TiSiO4 (F-43m)
functional: GGA-PBEsol
static relative permittivity: 4.9
measured: Ti0.5Si0.5O2 (alloy): static permittivity = 23 (sol-gel film calcined at 600 C, 0.5 kHz to 13 MHz, approximate)

quartz-type germanium(IV) oxide, +1.5% biaxial strain in the (0001) plane
functional: SG4
static relative permittivity: 6.2
measured: unstrained GeO2 (phase not stated): static permittivity = 7.44 (in the basal plane, 298 K, infrared)

Ba2PdSe (R-3m)
functional: GGA-PBEsol
remark: doubtful
static relative permittivity: 18.8

BiMg4SbN6 (Cm)
functional: GGA-PBEsol
remark: doubtful
static relative permittivity: 11.0